When titanium trisulfide [P21/m] ((001) plane strained biaxially by +1.5%, remaining dimensions unchanged) is calculated with PBE+D3(BJ), the electron effective mass is 0.89 m_0. We ran DFT (PBEsol) on TiSiC2 [R3m] (remark: doubtful) and found that its electron effective mass is 0.78 m_0. We ran DFT-LDA on Pb4C3Ge [P3m1] and found that its density of electronic states g(E) within roughly 0.2 eV on either side of the Fermi level is 0.224 states/eV per atom. When Ca2Pb3Ga3 intermetallic [P-4m2] (using the Ca2Pb3Si3 cell parameters) is calculated with DFT (PBEsol), the mean nearest-neighbour distance is 3.142 Å and the Ga-site bond length averaged over the 12 nearest neighbours is 3.183 Å.